LAK on r2SCAN geometries run on amorphous In-Ga-Zn-O (In:Ga:Zn = 1:2:1), O atom (neighbours Ga at 1.92 Å (which has 4 O), In at 2.23 Å (4 O), In at 2.23 Å (6 O); 3.18 Å from the defect) at an O vacancy with one H 3.8 Å away (charge 0; as H on metal; the missing O was bonded to 1 In and 2 Ga; the metals nearest to the vacant site are In at 1.5 Å, Ga at 1.8 Å, Zn at 2.3 Å, Ga at 2.8 Å and Zn at 3.7 Å) (remark: not checked against measurements; a learned potential made the glass; this form is never the stable one in HSE06) finished: isotropic ¹⁷O hyperfine coupling = -40.1 MHz, principal ¹⁷O hyperfine value (smallest in size) = -24.3 MHz, principal ¹⁷O hyperfine value (middle in size) = -24.9 MHz, principal ¹⁷O hyperfine value (largest in size) = -71.0 MHz
HSE06 on r2SCAN geometries run on amorphous In-Ga-Zn-O (In:Ga:Zn = 4:2:3), O atom (neighbours Ga at 1.90 Å (which has 4 O), Zn at 1.95 Å (4 O), In at 2.13 Å (4 O); 2.39 Å from the defect) at an O vacancy with one H 3.1 Å away (charge 0; as H on metal; the missing O was bonded to 1 In, 1 Ga and 2 Zn; the metals nearest to the vacant site are Zn at 1.9 Å, In at 2.2 Å, In at 2.4 Å, Ga at 2.7 Å and Ga at 3.4 Å) (remark: not checked against measurements; a learned potential made the glass; it may ionize in a larger cell; this form is never the stable one in HSE06) finished: isotropic ¹⁷O hyperfine coupling = -44.2 MHz, principal ¹⁷O hyperfine value (smallest in size) = -35.4 MHz, principal ¹⁷O hyperfine value (middle in size) = -35.7 MHz, principal ¹⁷O hyperfine value (largest in size) = -61.6 MHz